formula & case & method & remark & result \\
\hline
SnCl$_4$ adsorbed on OH-terminated amorphous Al$_2$O$_3$ (7.2 OH nm⁻²) & undissociated, 0.90 molecules/nm² & r2SCAN+rVV10 & one small patch, and a learned potential made the glass; the surface is metastable, as it has a lower form & closest bonding distance of adsorbate Sn to surface O 2.20 Å; largest Sn-Cl bond length change upon adsorption 0.096 Å \\
Sn(NMe2)4 adsorbed on bare amorphous InGaZnO4 & undissociated, 0.86 molecules/nm² & r2SCAN+rVV10 & one small patch, and a learned potential made the glass & closest bonding distance of adsorbate Sn to surface O 2.08 Å; closest bonding distance of adsorbate N to surface In 2.20 Å; closest bonding distance of adsorbate N to surface Ga 2.05 Å; closest bonding distance of adsorbate N to surface Zn 2.03 Å; largest Sn-N bond length change upon adsorption 0.362 Å; largest C-N bond length change upon adsorption 0.033 Å \\
SnCl$_4$ adsorbed on α-cristobalite SiO$_2$(101) with a mixed termination of 2.4 trimethylsiloxy and 2.4 OH nm⁻² & undissociated, 0.61 molecules/nm² & r2SCAN+rVV10 & distant slab atoms move, so it may depend on the cell's size; one of several forms of this termination & closest bonding distance of adsorbate Sn to surface O 2.40 Å; shortest H···Cl hydrogen-bond distance (surface O-H donor) 2.50 Å; largest Sn-Cl bond length change upon adsorption 0.043 Å \\